Calculated properties

Compound	Symmetry	Theory	Remark	Result
tetragonal HfSr2GeO6	P4/mmm	r²SCAN	-	occupation n_2p per O atom 5.1; centroid of the occupied O 2p PDOS (E_VBM = 0) -2.14 eV
monoclinic HfCe2Ca3N6	C2/m	r²SCAN	-	r2SCAN gap without SOC 1.58 eV
orthorhombic C6H6O7	P212121	r2SCAN+rVV10	-	distance to the convex hull 155 meV per atom; E_coh 5.01 eV/atom; D_calc 1.84 g/cm³
tetragonal RuReV2	P4/mmm	r²SCAN	-	absorption cross section per unit volume of a small sphere in water from 400 to 700 nm 8.0 μm²/μm³; absorption cross section per unit volume of a small sphere in water from 700 to 1350 nm 3.2 μm²/μm³
Fe3Co	Imma	r²SCAN	-	imaginary part of the interband dielectric function at 3 eV 17; imaginary part of the interband dielectric function at 5 eV 5.6
K5SrNbP4	Cc	r2SCAN+rVV10	-	distance to the convex hull 0.0 meV per atom; E_coh 3.27 eV/atom; D_calc 2.46 g/cm³
tetragonal RhNiSrP2	I-4m2	r²SCAN	metallic, and in good metals electrons carry most of the heat	B/G 2.69; longitudinal wave velocity 4.61 km/s; transverse wave speed c_T 2.30 km/s; v_m 2.58 km/s; Debye temperature 294 K; minimum lattice thermal conductivity 0.75 W m-1 K-1
tetragonal Sn4TaTi	I4/mcm	r²SCAN	-	average net Bader charge per Ti atom 1.14 e; average net Bader charge per Ta atom 0.44 e; average net Bader charge per Sn atom -0.39 e
V2WMn3	P4/mmm	r²SCAN	-	imaginary part of the interband dielectric function at 3 eV 22; imaginary part of the interband dielectric function at 5 eV 12
monoclinic FeTlSe2	C2/m	r2SCAN+rVV10	-	valence-band separation E_v1 − E_v2 within the VBM spin channel 0.14 eV
tetragonal PaP2S6	P42/m	HSE06	-	theoretical E_g^dir 2.34 eV
tetragonal Pt4MgSr2Si3	P-4m2	r²SCAN	-	energy width ΔE of the hyperbolic window 0.00 eV; mean imaginary dielectric constant ε₂ due to interband transitions at wavelengths of 800 to 2500 nm 36
triclinic SrBi6O20P4	P-1	r2SCAN shifted to the HSE06 gap + SOC	-	direct absorption onset at α = 1 μm⁻¹ 4.47 eV; theoretical offset of the absorption onset above the band gap 0.09 eV; direct absorption onset at α = 10 μm⁻¹ 4.60 eV; direct optical absorption coefficient α at λ = 589 nm 0.00 per μm; photovoltaic efficiency limit of a 0.5 μm film from direct optical transitions 0.0 %
trigonal SnLiNaF6	P-31c	r²SCAN	-	distance to the convex hull 17 meV per atom; E_coh 4.19 eV/atom; D_calc 3.76 g/cm³; formation energy with SOC -2.945 eV/atom
AuIr2Te4	Fd-3m	r2SCAN+rVV10	-	closest Ir–Te contact distance 2.65 angstrom; closest Au–Te contact distance 2.69 angstrom
K5AgI4	I4/mmm	r2SCAN+rVV10	-	distance to the convex hull 65 meV per atom; E_coh 2.65 eV/atom; D_calc 3.17 g/cm³; formation energy with SOC -1.277 eV/atom